First-principles data

r2SCAN+U run on CsFe3W2O11 [P321] finished: gain of the lowest order found, collinear or not, over the try's own = 14.2 meV per magnetic atom, gain of a non-collinear order with the crystal held = 18.2 meV per magnetic atom, angle between the nearest spins that lie on no one line = 120 °, gain of a non-collinear order over the lowest collinear one = 14.2 meV per magnetic atom, gain of a non-coplanar order over the lowest flat or collinear one = 0.0 meV per magnetic atom, lead of the lowest order, collinear or not, over parallel spins = 213 meV per magnetic atom
r2SCAN+U run on ZnMn3O4 [P-43m] finished: gain of the lowest order found, collinear or not, over the try's own = 12.8 meV per magnetic atom, gain of a non-collinear order with the crystal held = 15.6 meV per magnetic atom, angle between the nearest spins that lie on no one line = 120 °, gain of a non-collinear order over the lowest collinear one = 12.8 meV per magnetic atom, gain of a non-coplanar order over the lowest flat or collinear one = 0.0 meV per magnetic atom, lead of the lowest order, collinear or not, over parallel spins = 143 meV per magnetic atom
r2SCAN run on In2GaVO6 [P-6m2, no. 187] finished: gain of the lowest order found, collinear or not, over the try's own = 0.0 meV per magnetic atom, gain of a non-collinear order with the crystal held = 0.0 meV per magnetic atom, gain of a non-collinear order over the lowest collinear one = 0.0 meV per magnetic atom, gain of a non-coplanar order over the lowest flat or collinear one = 0.0 meV per magnetic atom, lead of the lowest order, collinear or not, over parallel spins = 0.0 meV per magnetic atom, magnetisation with spins free to turn = 0.20 T
r2SCAN+U run on CaCu2MnTc4O12 [Immm, no. 71] finished: gain of the lowest order found, collinear or not, over the try's own = 9.3 meV per magnetic atom, gain of a non-collinear order with the crystal held = 12.4 meV per magnetic atom, angle between the nearest spins that lie on no one line = 112 °, gain of a non-collinear order over the lowest collinear one = 9.3 meV per magnetic atom, gain of a non-coplanar order over the lowest flat or collinear one = 0.0 meV per magnetic atom, lead of the lowest order, collinear or not, over parallel spins = 195 meV per magnetic atom